Computed values

ordered Ta0.5Nb0.5C in R-3m (-3% equibiaxial strain in (0001)) was studied in PET-MAD-S 1.6 (machine-learned potential), where its elastic strain energy equals 23.29 meV per atom and its mean in-plane stress σ∥ (positive = tensile) equals -12.14 GPa.
Within PET-OMat-S (machine-learned potential), Si3CGe2 in Cm (-1% equibiaxial strain in (010)) is found to have an elastic strain energy of 2.285 meV per atom and a mean in-plane stress σ∥ (positive = tensile) of -2.100 GPa.
Within SevenNet-l3i5+D3(BJ) (machine-learned potential), Mg2Zn2S3Se in P3m1 (-0.8% equibiaxial strain in (0001)) is found to have an elastic strain energy of 0.945 meV per atom and a mean in-plane stress σ∥ (positive = tensile) of -0.882 GPa.
cesium oxide (Cs2O) in R-3m (-1% equibiaxial strain in (0001)) was studied in DFT (PBE), where its elastic strain energy equals 0.754 meV per atom and its mean in-plane stress σ∥ (positive = tensile) equals -0.255 GPa.
Within SevenNet-0+D3(BJ) (machine-learned potential), MgInAlO4 in Imma (+2% uniaxial deformation along [001]) is found to have an elastic strain energy of 1.953 meV per atom and a uniaxial stress σ (positive in tension) of 2.842 GPa.
CdHgMg2Se4 in Pmm2 (+1.5% shear strain between [010] and [100]) was studied in DFT (PBE), where its elastic strain energy equals 0.185 meV per atom and its tangential stress equals 0.136 GPa.
LiF2H in R-3m (+2% equibiaxial strain in (0001)) was studied in DFT (PBE), where its elastic strain energy equals 0.822 meV per atom and its mean in-plane stress σ∥ (positive = tensile) equals 1.503 GPa.
CdZnAsI in R3m (-3% equibiaxial strain in (0001)) was studied in DFT (PBEsol), where its elastic strain energy equals 19.09 meV per atom and its mean in-plane stress σ∥ (positive = tensile) equals -3.400 GPa.
InGaO3 in R32 (+2.4% biaxial strain in (0001), no Poisson relaxation) was studied in RPBE, where its elastic strain energy equals 16.51 meV per atom and its mean in-plane stress σ∥ (positive = tensile) equals 8.601 GPa.
BaSrHf2O6 in P4/mmm (+0.5% equibiaxial strain in (110)) was studied in DFT (PBEsol), where its elastic strain energy equals 0.646 meV per atom and its mean in-plane stress σ∥ (positive = tensile) equals 1.689 GPa.
Within DFT (PBE), In3AsSb2 in Imm2 (+0.75% uniaxial deformation along [100]) is found to have an elastic strain energy of 0.323 meV per atom and a uniaxial stress σ (positive in tension) of 0.374 GPa.
Within DFT (PBEsol), BST50 (BaSrTi2O6) in I4mm (+2% equibiaxial strain in (100)) is found to have an elastic strain energy of 8.090 meV per atom and a mean in-plane stress σ∥ (positive = tensile) of 5.266 GPa.